We ran HSE06 on a neutral Ru vacancy in RuIr3 (space group Pm-3m) (32-atom cell) and found that its electronic DOS in a window of about ±0.4 eV centered on the Fermi energy is 0.658 states/eV per atom.
We ran r2SCAN on the (110) surface of V3CoNi2 (space group P4/mmm) (3.5 Å film) and found that its calculated bandgap is 0.0 eV.
We ran HSE06 on neutral P on the As site (P(As)) in Sr3Ca3As4P2 (space group P-62m, hexagonal) (36-atom cell, chemical potentials of the pure elements) and found that its E_form is 0.1 eV.
When ordered FeSi1.75Ge0.25 (space group Imm2, orthorhombic) is calculated with AM05 (remark: doubtful: it includes the strain energy of another functional's geometry), the formation energy from the elements is -0.2 eV/atom.
When a (001) slab of Zr8CN2 (space group C2/m, monoclinic) (d_slab = 9.7 Å) is calculated with PBEsol, the WF is 4.0 eV.
We ran PBEsol on a (001) slab of CuPSe (space group Pnma, orthorhombic) (d_slab = 5.4 Å) and found that its specific surface energy is 1.0 J m⁻².
We ran PET-OMAD-S (machine-learned potential) on SrLa2Cu4Ag2 (space group Amm2) (remark: doubtful: it relaxed to a cell whose proportions differ from the given one's by over 8%) and found that its compression modulus is 55 GPa.
When the (11-20) surface of RhAl3 (space group P63/mmc) (10.6 Å film) is calculated with HSE06, the calculated bandgap is 0.0 eV.
When Rb2CaZn2SeS3 (space group Cm) is calculated with r2SCAN+D4 (remark: doubtful), the hole effective mass mh* harmonically averaged over directions is 0.765 m0.
When ordered LaSe0.75S1.25 (space group P1, triclinic) is calculated with PBEsol, the alloy formation enthalpy from the P21/c parent compounds LaSe2 and LaS2 is 7.504 meV per atom.
When SrNi2Ga2 (space group Cmme) is calculated with r2SCAN, the a-axis lattice constant is 5.997 Å, the lattice parameter b is 6.031 Å and the lattice parameter c is 9.731 Å.
We ran r2SCAN+D4 on a neutral missing Na atom (V(Na)) in CsNaTlBi intermetallic (space group R3m, rhombohedral) (32-atom cell, chemical potentials of the pure elements) (remark: doubtful: it includes the strain energy of another functional's geometry) and found that its E_form is 1.2 eV.
We ran r2SCAN on VFe2Sn2Pb intermetallic (space group Cmmm, orthorhombic) and found that its electronic DOS in a window of about ±0.4 eV centered on the Fermi energy is 0.576 states/eV per atom, its spin polarization around the Fermi energy is 0.23 %, its maximum atom-resolved spin moment is 2.630 μ_B and its alloy formation enthalpy from the Cmmm parent compounds VFe2Sn3 and VFe2Pb3 is -11.65 meV per atom.
We ran LDA on a (001)-oriented film of scandium arsenide (ScAs) (≈14 Å thick, Sc → Ti substitution at the outermost Sc sites) and found that its electronic DOS in a window of about ±0.2 eV centered on the Fermi energy is 0.588 states/eV per atom.
When Ta2Ni3PdAu2 intermetallic (space group C222, orthorhombic) is calculated with BEEF-vdW, the formation energy from the elements is -0.1 eV/atom.
When yttrium scandium nitride (YSc4N5) (space group I4/m, tetragonal) is calculated with LDA (remark: doubtful: it includes the strain energy of another functional's geometry), the formation energy from the elements is -2.3 eV/atom.
When Ba4MgIn intermetallic (space group P4/mmm, tetragonal) is calculated with PBEsol, the cell volume per atom is 45 Å3/atom.
When a (110) slab of Sc5Au4In intermetallic (space group P4/mmm, tetragonal) (d_slab = 9.5 Å) is calculated with PBEsol, the electronic DOS in a window of about ±0.2 eV centered on the Fermi energy is 0.860 states/eV per atom.
We ran r2SCAN+SOC on the (11-20) surface of Li3AcBi2 (space group P-3m1) (4.8 Å film) (remark: doubtful: it includes the strain energy of another functional's geometry) and found that its specific surface energy is 0.6 J m⁻².
We ran rVV10 on U4Co3PtSn2 intermetallic (space group Amm2, orthorhombic) (remark: doubtful: the cell and its end members may not have kept one structure) and found that its alloy formation enthalpy from the P4/mbm parent compounds U2Co2Sn and U2Pt2Sn is 16.29 meV per atom.
We ran vdW-DF3-opt2 on a (11-20)-oriented film of platinum palladium telluride (PtPd2Te6) (~10 Å slab cut parallel to the {10-10} planes of the hexagonal parent structure) and found that its WF is 5.1 eV.
We ran BEEF-vdW on a (100) slab of CaRh2Al2 intermetallic (space group P4/mbm, tetragonal) (d_slab = 7.4 Å) and found that its specific surface energy is 1.8 J m⁻².
When a (110) slab of scandium indium aluminum nitride (Sc2InAlN4) (space group P4mm, tetragonal) (d_slab = 6.7 Å) is calculated with HISS, the EA is 1.9 eV.
When a (010) slab of MgRuIn2 intermetallic (space group Cmcm, orthorhombic) (d_slab = 10.5 Å) is calculated with SG4, the electronic DOS in a window of about ±0.2 eV centered on the Fermi energy is 0.385 states/eV per atom.